DFT results

Formula & Symmetry & System & Theory & Remark & Result \\
\hline
hydroxyl-covered monoclinic ZrO$_2$(-111) with a bridging OH density of 4.5 × 10¹⁴ cm⁻² & - & surface O atom (bonded to H and Zr, and to Mo of the adsorbate; 0.2 Å above the adsorbate-free surface's top heavy atom) beside intact adsorbed MoOCl4, coverage 0.75 × 10¹⁴ cm⁻² & r2SCAN on r2SCAN+rVV10 geometries & a bond of the surface opens & Bader charge of O (ground state) -1.23 e; Bader charge of O (with the core hole, counting its charge) -0.82 e \\
hydroxylated (0001) surface of hexagonal La$_2$O$_3$ with 10.0 OH groups per nm² & - & surface O atom (bonded to H and 3 La, and to Hf of the adsorbate; donating an H bond to O; 0.1 Å below the adsorbate-free surface's top heavy atom) beside the adsorbed product of the step O-Hf(NMe2)3* + H2O → O-Hf(NMe2)2(OH)* + HNMe2 (earlier: Hf(NMe2)4 binds at O-H and loses NMe2 as HNMe2), coverage 0.83 × 10¹⁴ cm⁻² & r2SCAN on r2SCAN+rVV10 geometries & one of several forms of this termination; the surface is metastable, as it has a lower form; the product may have lower forms; a little less sure, as it converged slowly & Bader charge of O (with the core hole, counting its charge) -0.85 e \\
additional O atom in a-Ti$_{38}$B$_{25}$N$_{37}$ & - & single cell, lowest-energy site, Ti neighbors at 1.98, 2.00, 2.04 and 2.15 Å & r2SCAN meta-GGA & a most stable site has a host atom moved to another place, and a lower one may have been missed; a learned potential made the glass & Bader charge of O -1.32 e; rough partial volume of O 4.5 Å³; largest displacement of a host atom (one of N) 2.73 Å \\
adsorbate-free wurtzite-type ZnO(10-10) & - & surface O atom (bonded to Zn, and to Si of the adsorbate; 0.6 Å above the adsorbate-free surface's top heavy atom) beside the adsorbed product of the step SiCl3* → SiCl2* + Cl* (earlier: Si2Cl6 dissociates at its bond to SiCl3; SiCl3 = trichlorosilyl), coverage 0.75 × 10¹⁴ cm⁻² & r2SCAN on r2SCAN+rVV10 geometries & the product may have lower forms & Bader charge of O (ground state) -1.46 e; Bader charge of O (with the core hole, counting its charge) -0.86 e \\
adsorbate-free In$_2$O$_3$(111) in the bixbyite structure & - & surface O atom (bonded to 3 In, and to Hf of the adsorbate; 0.3 Å below the adsorbate-free surface's top heavy atom) beside intact adsorbed Hf(NEtMe)4, coverage 0.56 × 10¹⁴ cm⁻² & r2SCAN on r2SCAN+rVV10 geometries & - & Bader charge of O (ground state) -1.31 e; Bader charge of O (with the core hole, counting its charge) -0.83 e \\
monoclinic HfO$_2$ & P2$_1$/c, monoclinic & Cu–Mg complex ($\mathrm{Cu_{i}}$–$\mathrm{Mg_{Hf}}$), q = +1 & r2SCAN meta-GGA & - & Bader charge of O (one atom 1.5 Å from the defect's centre) -1.19 e; Bader charge of O (one atom 1.6 Å from the defect's centre) -1.16 e; Bader charge of O (one atom 2.0 Å from the defect's centre) -1.38 e; Bader charge of O (one atom 2.6 Å from the defect's centre) -1.34 e; Bader charge of O (one atom 2.7 Å from the defect's centre) -1.32 e; Bader charge of O (mean over 2 atoms 2.8 Å from the defect's centre) -1.19 e \\
hydroxylated anatase TiO$_2$ (001) facet with 4.7 singly coordinated OH groups per nm² & - & surface O atom (bonded to Ti, and to Ti of the adsorbate; level with the adsorbate-free surface's top heavy atom; one of 2 alike) beside the adsorbed product of the step (O)2TiCl2* + H2O → (O)2TiCl(OH)* + HCl (earlier: TiCl4 binds at O-H and loses Cl as HCl, then the grafted group loses Cl as HCl to another O-H), coverage 0.78 × 10¹⁴ cm⁻² & r2SCAN on r2SCAN+rVV10 geometries & the real surface's full reconstruction is left out; the product may have lower forms & Bader charge of O (ground state) -1.09 e; Bader charge of O (with the core hole, counting its charge) -0.69 e; range of the initial-state O 1s shifts over the like atoms (highest less lowest) 0.05 eV \\
bare In$_{0.5}$Ga$_{0.5}$As(110) surface & - & O atom (bonded to O, and to As of the surface) of intact adsorbed O2, coverage 0.69 × 10¹⁴ cm⁻² & r2SCAN on r2SCAN+rVV10 geometries & the alloy is an ordered stand-in; a bond of the surface opens; less sure, as electrons probably drifted into a level that the hole pulls down & Bader charge of O (with the core hole, counting its charge) -0.40 e; adsorbate's gain of Bader electrons with the core hole (which overstates the charge transfer) 0.68 \\
hydroxylated α-Al2O3(0001), with 15.3 bridging OH per nm² & - & surface O atom (bonded to 2 Al, and to Al of the adsorbate; level with the adsorbate-free surface's top heavy atom; one of 2 alike) beside the adsorbed product of the step (O)2AlMe* + H2O → (O)2Al(OH)* + CH4 (earlier: AlMe3 monomer binds at O-H and loses Me as CH4, then the grafted group loses Me as CH4 to another O-H), coverage 0.73 per nm² & r2SCAN on r2SCAN+rVV10 geometries & the product may have lower forms & Bader charge of O (ground state) -1.65 e; Bader charge of O (with the core hole, counting its charge) -0.93 e; range of the initial-state O 1s shifts over the like atoms (highest less lowest) 0.09 eV \\
adsorbate-free Mo(110) & - & O atom (bonded to 3 Mo of the surface; one of 2 alike) of reacted SO2 (split into 2 × O (on Mo) and S (on Mo)), coverage 0.89 × 10¹⁴ cm⁻² & r2SCAN on r2SCAN+rVV10 geometries & other products may be lower & Bader charge of O (ground state) -1.08 e; Bader charge of O (with the core hole, counting its charge) -0.75 e; adsorbate's gain of Bader electrons with the core hole (which overstates the charge transfer) 0.70 \\
periclase (MgO) & - & H–Ga complex ($\mathrm{H_{i}}$–$\mathrm{Ga_{Mg}}$), q = 0 & r2SCAN meta-GGA & - & Bader charge of O (mean over 3 atoms 2.2 Å from the defect's centre) -1.63 e; Bader charge of O (mean over 3 atoms 2.4 Å from the defect's centre) -1.57 e; Bader charge of Mg (mean over 3 atoms 2.6 Å from the defect's centre) 1.68 e; Bader charge of Mg (one atom 3.0 Å from the defect's centre) 1.67 e; Bader charge of O (one atom 3.1 Å from the defect's centre) -1.67 e; Bader charge of Mg (mean over 3 atoms 3.4 Å from the defect's centre) 1.67 e \\
β-Ga$_2$O$_3$ & - & vacancy–S complex ($\mathrm{Vac_{Ga}}$–$\mathrm{S_{O}}$), charge -3, on the Ga site with 4 O at 1.84 to 1.87 Å, the Ga site with 4 O at 1.84 to 1.87 Å, the Ga site with 4 O at 1.84 to 1.87 Å and the O site with 3 Ga at 1.84 to 1.94 Å, atom: O with 3 Ga at 1.89 to 1.93 Å, 2.0 Å from the defect & r2SCAN meta-GGA & - & Bader charge of O (ground state) -1.27 e; change in the Bader charge of O (from the perfect crystal) 0.04 e \\
zinc-blende ZnS(110), with one H2S for each top Zn, a third of them split into SH and H & - & O atom (in HO2; bonded to O, and to S of the surface) of reacted O3 (split into HO2 (with H from the slab, on S) and HOS (with SH from the slab, on Zn)), coverage 0.82 per nm² & r2SCAN on r2SCAN+rVV10 geometries & the surface is metastable, as it has a lower form; other products may be lower; less sure, as electrons probably drifted into a level that the hole pulls down & Bader charge of O (with the core hole, counting its charge) -0.39 e; adsorbate's gain of Bader electrons with the core hole (which overstates the charge transfer) 0.47 \\
MoSi$_2$ & I4/mmm, tetragonal & V_Mo–O complex, O at a site neighboring 3 Si & r2SCAN meta-GGA & - & Bader charge of O -1.71 e; Bader volume of O 11.3 Å³ \\
Si0.5Ge0.5(100)-(2×1), with one Cl on each dimer atom & - & O atom (bonded to O, and to Si of the surface; O-O 1.51 Å, O-surface Si 1.66 Å) of intact adsorbed O2, coverage 0.82 per nm² & r2SCAN on r2SCAN+rVV10 geometries & one random arrangement of the alloy; at best metastable, as a reacted form is lower; a bond of the surface opens & Bader charge of O (ground state) -0.88 e \\
bare GaAs(110) surface & - & O atom (bonded to H and C) of intact adsorbed HCOOH, coverage 0.74 × 10¹⁴ cm⁻² & r2SCAN on r2SCAN+rVV10 geometries & less sure, as electrons probably drifted into a level that the hole pulls down & Bader charge of O (with the core hole, counting its charge) -0.79 e; adsorbate's gain of Bader electrons with the core hole (which overstates the charge transfer) 0.43 \\
ordered Hf$_{0.5}$Zr$_{0.5}$O$_2$ & Pc, monoclinic & vacancy–W complex ($\mathrm{Vac_{Zr}}$–$\mathrm{W_{Hf}}$), polar o-phase, (001) planes stacked Hf/Zr/Hf/Zr, q = 0 & r2SCAN meta-GGA & - & Bader charge of O (one atom 4.0 Å from the defect's centre) -1.25 e; Bader charge of O (one atom 4.2 Å from the defect's centre) -1.28 e \\
HfSiO4 & I41/amd & Al on Si's site next to Ti on Hf's site, charge -1, atom: O with 1 Al at 1.75 Å, 1 Ti at 1.89 Å and 1 Hf at 2.27 Å, 1.7 Å from the defect & r2SCAN meta-GGA & - & Bader charge of O (ground state) -1.32 e; change in the Bader charge of O (from the perfect crystal) 0.16 e \\
V$_2$N & P-31m, trigonal & O interstitial, O at its preferred site, with 6 V and 2 N in its coordination shell & r2SCAN meta-GGA & - & Bader charge of O -1.33 e; Bader volume of O 8.0 Å³ \\
rhombohedral perovskite LaAlO$_3$ & - & Hf–Ca complex ($\mathrm{Hf_{Al}}$–$\mathrm{Ca_{La}}$), charge 0, atom: O with 1 Al at 1.84 Å, 1 Hf at 2.00 Å, 1 Ca at 2.49 Å and 3 La at 2.75 to 3.07 Å, 2.0 Å from the defect & r2SCAN meta-GGA & - & Bader charge of O (ground state) -1.46 e; change in the Bader charge of O (from the perfect crystal) 0.09 e \\
C-type Y$_2$O$_3$ & - & vacancy–Zr complex ($\mathrm{Vac_{O}}$–$\mathrm{Zr_{Y}}$), +1 charge state, on the yttrium site with 6 oxygen neighbors between 2.25 and 2.33 Å & r2SCAN meta-GGA & - & Bader charge of O (one atom 3.3 Å from the defect's centre) -1.47 e; Bader charge of Y (one atom 3.6 Å from the defect's centre) 2.20 e; Bader charge of O (mean over 2 atoms 3.6 Å from the defect's centre) -1.48 e; Bader charge of O (one atom 3.8 Å from the defect's centre) -1.47 e; Bader charge of Y (one atom 3.9 Å from the defect's centre) 2.20 e; Bader charge of O (one atom 4.5 Å from the defect's centre) -1.47 e \\
cuprite Cu$_2$O & - & vacancy–Zn complex ($\mathrm{Vac_{O}}$–$\mathrm{Zn_{Cu}}$), charge +1, atom: O with 3 Cu at 1.86 to 1.87 Å and 1 Zn at 1.93 Å, 1.9 Å from the defect & r2SCAN meta-GGA & - & Bader charge of O (ground state) -1.14 e; change in the Bader charge of O (from the perfect crystal) -0.04 e \\
ZrSiO4 & I41/amd & vacancy of O next to a vacancy of Zr, charge 0, atom: O with 1 O at 1.49 Å and 1 Si at 1.70 Å, 1.9 Å from the defect & r2SCAN meta-GGA & - & Bader charge of O (ground state) -0.79 e; change in the Bader charge of O (from the perfect crystal) 0.69 e \\
adsorbate-free Cu(111) & - & O atom (in C4CoO4; bonded to C; O-C 1.14 Å; one of 2 alike) of reacted Co2(CO)8 (split into 2 × C4CoO4 (on Cu)), coverage 1.14 × 10¹⁴ cm⁻² & r2SCAN on r2SCAN+rVV10 geometries & other products may be lower; a charge-transfer final state, so the main line may lie higher & Bader charge of O (with the core hole, counting its charge) -0.70 e; adsorbate's gain of Bader electrons with the core hole (which overstates the charge transfer) 0.89 \\